* SnPb3S8 (R-3): LDA (remark: doubtful: it includes the strain energy of another functional's geometry) excess enthalpy over a mechanical mixture of Pa-3 PbS2 and Pa-3 SnS2 -0.855 meV/atom